crystal; space group; theory; formation energy [eV per atom]
CrRu4Al3; P4/mmm; r²SCAN; -0.5
TiMnNiAl; F-43m; r²SCAN; -0.4
Cs3Tl2NpF9; P-3m1; r2SCAN+U; -3.0
Au6InO8Cl; Fm-3m; r²SCAN; -0.4
Ir5In2B4; Cm; r²SCAN; -0.2
LiLaMo2O8; I-4; r²SCAN; -2.6
C17H13F4NO; P-1; r2SCAN+rVV10; -0.3
MgGa2Te4; I-42m; r2SCAN+rVV10; -0.6
Ba3In2TeO9; P-3m1; r²SCAN; -2.3
Ag7V16O40; Cm; r2SCAN+U; -2.0
RaSrEuSbO6; C2/c; r²SCAN; -2.7
LaAuSi2; Cmcm; r²SCAN; -0.7
TiTcCoGe; F-43m; r²SCAN; -0.4
Rb2HgTe; Fm-3m; r2SCAN+rVV10; -0.9
CaScSn; P4/nmm; r²SCAN; -0.7
SrCa2LaTe4; P2/m; r2SCAN+rVV10; -1.9